DFT results

Compound; Symmetry; System; Method; Remark; Ratio of the ideal strength to the Young's modulus
SiO2; P3121; α-quartz structure, in tension along [10-10], other stresses relaxed; DFT (r2SCAN); "this method missed its lab check; another distortion may set in much earlier"; 0.900